First-principles data

Task: estimate the r2SCAN result for ErTaO4 [C2/c].
Answer: rms atomic displacement of erbium per Cartesian direction at 0 K 0.029 Å, rms atomic displacement of tantalum per Cartesian direction at 0 K 0.027 Å and rms atomic displacement of oxygen per Cartesian direction at 0 K 0.054 Å

Q: What does r2SCAN give for samarium arsenate [#88] (calculated at 600 K)?
A: The force from third-order IFCs as % of that from second-order IFCs at classical thermal displacements is 20, the percent of heat-carrying phonon scattering due to four-phonon processes is 6 and the percentage contribution of tunneling to thermal conductivity is 8.

Task: estimate the r²SCAN+U result for CeB2O4Cl [#2].
Answer: constant-volume specific heat (Cv, 298 K) 0.490 J/(g K)

Task: estimate the r²SCAN+rVV10 result for iridium(III) bromide [#12].
Answer: rms atomic displacement of iridium per Cartesian direction at 0 K 0.031 Å and rms atomic displacement of bromine per Cartesian direction at 0 K 0.044 Å

Task: estimate the r2SCAN result for Ag3PdF7 [#8] (remark: signs depend on the cell's orientation).
Answer: r51^el -6.84 pm/V, r31^el 2.25 pm/V, r33^el -6.68 pm/V, r21^el 1.13 pm/V, r62^el 1.35 pm/V and r13^el -7.47 pm/V

Q: What does r2SCAN give for platinum(II) sulfide [#84] (calculated at 300 K)?
A: The median mean free path Λ of thermal energy carriers is 150 nm, the median velocity of the phonons responsible for heat conduction is 2.1 km/s and the κ-weighted median phonon relaxation time is 89 ps.

Task: estimate the r2SCAN result for BaSc2O(BO3)2 [#155].
Answer: C11 118 GPa, C12 54.1 GPa, C13 59.9 GPa, C33 102 GPa, C44 7.0 GPa and C14 1.5 GPa

Task: estimate the r²SCAN with spin–orbit coupling result for p-type transport in CsNaTiO3 [#63].
Answer: Seebeck coefficient at 900 K and a carrier concentration of 1e+18 cm⁻³ 832 μV/K, Seebeck coefficient at 900 K and a carrier concentration of 1e+19 cm⁻³ 634 μV/K, Seebeck coefficient at 900 K and a carrier concentration of 1e+20 cm⁻³ 436 μV/K and Seebeck coefficient at 900 K and a carrier concentration of 1e+21 cm⁻³ 241 μV/K

Q: What does r2SCAN give for CaPdF6 [#148]?
A: The pressure coefficient dω/dp of the highest optical phonon is 1.2 cm-1/GPa, the −d ln ω_max/d ln V is 0.04, the minimum mode Grüneisen parameter γ_min (ω ≥ 50 cm-1) is -0.49 and the volumetric elastic modulus is 20 GPa.

Task: estimate the r²SCAN+rVV10 and r²SCAN result for Sr4BiAsO [#107] (remark: signs depend on the cell's orientation).
Answer: e15 -0.02 C/m2, e31 -0.07 C/m2 and e33 0.59 C/m2

Q: What does r²SCAN with spin–orbit coupling give for conduction-band electrons in GaSi3C3N [#6]?
A: The maximum power factor per unit relaxation time (PF/τ) at 300 K is 6.2 ×10¹⁰ W/(m K² s), the maximum power factor per unit relaxation time (PF/τ) at 600 K is 24 ×10¹⁰ W/(m K² s) and the maximum power factor per unit relaxation time (PF/τ) at 900 K is 51 ×10¹⁰ W/(m K² s).

Task: estimate the HSE06 with spin–orbit coupling result for conduction-band electrons in Cu3Au-type Pt3Pb.
Answer: maximum power factor per unit relaxation time (PF/τ) at 300 K 5.1 ×10¹⁰ W/(m K² s), maximum power factor per unit relaxation time (PF/τ) at 600 K 13 ×10¹⁰ W/(m K² s) and maximum power factor per unit relaxation time (PF/τ) at 900 K 18 ×10¹⁰ W/(m K² s)